DFT results

r2SCAN+U gives a configurationally random alloy of Ni0.75Zn0.25TiO3 (R-3) a mixing energy of 0.7 meV/atom, an interaction parameter of 0.018 eV per shared site and a net spin moment of 0.00 μB/atom.
r2SCAN+U gives a configurationally random alloy of V0.5Fe1.5O3 (R-3c) a mixing energy of 2.3 meV/atom, an interaction parameter of 0.031 eV per shared site and a net spin moment of 0.00 μB/atom.
r2SCAN+U predicts that a configurationally random alloy of Ni0.375Zn0.625TiO3 (R-3) has a mixing energy of 0.6 meV/atom, an interaction parameter of 0.014 eV per shared site and a net spin moment of 0.00 μB/atom.
DFT-r2SCAN predicts that a random alloy of Gd1.25Y0.75WO6 (P212121) has a mixing energy of 0.9 meV/atom, an interaction parameter of 0.018 eV per shared site and a net spin moment of 0.00 μB/atom.
DFT-r2SCAN gives a configurationally random alloy of Gd0.625Y0.375NbO4 (C2/c) a mixing energy of 0.6 meV/atom and a net spin moment of 0.00 μB/atom.
DFT-r2SCAN gives a random alloy of SrRuSbO6 (P-31m) a mixing energy of 11.0 meV/atom, an interaction parameter of 0.199 eV per shared site, a net spin moment of 0.00 μB/atom and a volume above Vegard's law of 0.3 %.
r2SCAN+U predicts that a random alloy of NiMgV2O7 (P21/c) has a mixing energy of 0.0 meV/atom, an interaction parameter of 0.001 eV per shared site and a net spin moment of 0.00 μB/atom.
r2SCAN+rVV10 predicts that a configurationally random alloy of Ge0.938Rh0.062Se (Pnma) (remark: The cell didn't keep the structure that is given, since its layers have bonded to each other (one Rh-Se contact between them has closed from 3.36 to 2.47 Å), so its values are those of a distorted form) has a mixing energy of 25.6 meV/atom, an interaction parameter of 0.875 eV per shared site, a net spin moment of 0.03 μB/atom, a density of 5.56 g/cm³ and a volume above Vegard's law of -1.4 %.
r2SCAN+U gives a configurationally random alloy of ZnV1.5Fe0.5O4 (I41/a) a mixing energy of 0.6 meV/atom, an interaction parameter of 0.011 eV per shared site, a net spin moment of 0.00 μB/atom and a volume above Vegard's law of 0.0 %.